First-principles data

[HSE06 (partly with r²SCAN force constants) + T-matrix and Boltzmann transport] 4H-SiC [P63mc], Sc on C's site, 4H polytype, hexagonal (h) C site, charge +1, Sc relaxed off the site, like an interstitial beside a vacancy, no free-carrier scattering, 1e20 defects/cm³, averaged over directions (remark: the same calculation in r2SCAN missed its lab check on dopants that give free carriers; the defect's scattering is probably a little low; from a small supercell, whose images affect the defect strongly): LTC at 300 K with the defect modelled solely by changes in interatomic force constants = 210 W/(m K)
[r²SCAN] diamond cubic elemental silicon [Fd-3m], F in an interstitial position (remark: may be far off, from a poor partition): QTAIM charge of the F atom with the defect in the +1 charge state = -0.97 e, QTAIM charge of the F atom with the defect in the -1 charge state = -0.86 e
[RPBE//rev-vdW-DF2] reaction Cu(hfac)2* → Cu(hfac)* + hfac* on Al-terminated θ-CuAl2(001) precovered with 0.5 hfac per nm², 1.83 nm² cell, hfac: hexafluoroacetylacetonate (remark: an adsorbed state may be short-lived; it may split as it lands; the surface itself rearranges; no saddle was found on the path; the top lies below the separated reactants or products): forward barrier on the proposed reaction coordinate, measured from the adsorbed reactant = -0.17 eV
[RPBE on rescaled r²SCAN geometries] RuTi [Pm-3m], H trapped at a vacancy of Ru (remark: not checked against measurements): log₁₀(N_vac/N_host) for a trapped H fraction of 0.5 at T = 100 °C = -12.0, log₁₀(N_vac/N_host) for a trapped H fraction of 0.5 at T = 400 °C = -6.6, log₁₀(N_vac/N_host) for a trapped H fraction of 0.5 at T = 800 °C = -4.2
[optB88-vdW//rev-vdW-DF2] the reaction CH3F* → CH3* + F* on Al/Rh-terminated RhAl(110) (remark: not checked against measurements): reaction energy with each species adsorbed separately = -1.15 eV
[CCSD(T)//ωB97X-D3(BJ)] gas-phase dissociative ionization e⁻ + RuMeF3 → RuMeF2 + F⁺ + 2 e⁻ (remark: not checked against measurements; a ground state's spin is unsure): reaction threshold energy from thermochemistry at 0 K = 20.53 eV
[r²SCAN + transition-state theory] interstitial H in amorphous In-Ga-Zn oxide (In:Ga:Zn = 2:1:3), 162-atom sample no. 5 (remark: a learned potential made the glass; the activation energy is too high, to judge by measurements): log₁₀(D / cm² s⁻¹) in charge state +1 at 100 °C = -20.9, log₁₀(D / cm² s⁻¹) in charge state +1 at 200 °C = -16.8, log₁₀(D / cm² s⁻¹) in charge state +1 at 300 °C = -14.1, log₁₀(D / cm² s⁻¹) in charge state +1 at 400 °C = -12.2
[rev-vdW-DF2] atomic F adsorbed on Ir(111), with a quarter layer of O in fcc hollows (2×2), θ = 0.98 nm⁻²: shortest bond from adsorbate F to surface Ir = 1.95 angstrom
[r²SCAN] InAs (space group F-43m) doped with Sn to 1.1×10²¹ cm⁻³ (6.25% substitution of In), ordered neutral dopants, r2SCAN+rVV10 lattice parameters of the pristine host, spin-orbit coupling neglected (remark: not checked against measurements; the sampled k-points may miss some valleys): electron Fermi energy (E_F − E_c) with the donors replaced by host atoms and their electrons compensated by jellium = 1.451 eV
[r²SCAN] isolated La atom dissolved in a-SiO2 (OH:Si = 1:6), defect charge +1, E_F at mid-gap, mean over cells (lowest-energy site in each) (remark: not checked against measurements; the glass is a bond-switching model): E_sol (ref. bulk La) = -4.26 eV, E_sol (ref. free La atom) = -8.19 eV
[rev-vdW-DF2//r²SCAN+rVV10] bare TiN(100), pinacolborane adsorbed, 1.16 nm² cell (remark: not checked against measurements): molecular adsorption energy (negative if bound) = -1.45 eV
[scalar-relativistic r²SCAN] an isolated pair of neutral B and Kr atoms, lowest electronic state found, positive if the Kr end is positive: μ(R = 1.5 Å) = 5.51 D, μ(R = 1.6 Å) = 5.28 D, μ(R = 1.8 Å) = 4.53 D, μ(R = 2 Å) = 3.61 D, μ(R = 2.2 Å) = 2.75 D, μ(R = 2.4 Å) = 2.02 D
[HSE06 (partly with r²SCAN force constants) + T-matrix and Boltzmann transport] 3C-gallium monophosphide, Na substituting for Ga, q = -2, defect density 1×10²⁰ cm⁻³, without phonon-carrier scattering (remark: the same calculation in r2SCAN missed its lab check on dopants that give free carriers; the defect's scattering is probably a little low): mean phonon-defect scattering rate at 0.5 THz (force-constant perturbation only) = 0.049 ns⁻¹, mean phonon-defect scattering rate at 1 THz (force-constant perturbation only) = 1.1 ns⁻¹, mean phonon-defect scattering rate at 1.5 THz (force-constant perturbation only) = 38 ns⁻¹, mean phonon-defect scattering rate at 2 THz (force-constant perturbation only) = 73 ns⁻¹, mean phonon-defect scattering rate at 3 THz (force-constant perturbation only) = 86 ns⁻¹
[scalar-relativistic LDA] an isolated pair of neutral Nb and Tc atoms, lowest electronic state found, head-on collision, by centre-of-mass energy (remark: not checked against measurements): closest-approach distance at 1000 eV = 0.669 angstrom, closest-approach distance at 3000 eV = 0.4748 angstrom
[HSE06+rVV10 on r²SCAN+rVV10 geometries] single Rh adatom on free-standing pristine monolayer h-BN under 6% biaxial tensile strain (remark: the same calculation in r2SCAN+rVV10 missed its lab check): binding energy at the most stable site, relative to the free atom (positive = bound) = 1.39 eV, E_TS − E_free atom for penetration through the sheet = 2.06 eV
[r²SCAN+rVV10] noncrystalline SiO2 surface with 4.1 OH per 100 Å², etch step (*O)2SiF2 + HCl(g) + NH3(g) → (*O)SiClF2 + *OH + NH3(g) (HCl breaking the Si-O back bond, with NH3 as the proton's relay; once the site has reacted with 1 HF), site: Si, initial bonds: F 1.57 Å, F 1.58 Å, O 1.60 Å, O 1.61 Å, bond broken: 1.61 Å, cell area: 1.45 nm² (remark: one patch of a glass that a learned potential made; one site of one small amorphous model; the surface is metastable, as it has a lower form): bond length d_Si–Cl in the product for the bond formed in the reaction = 2.02 angstrom, bond length d_O–H in the product for the bond formed in the reaction = 0.97 angstrom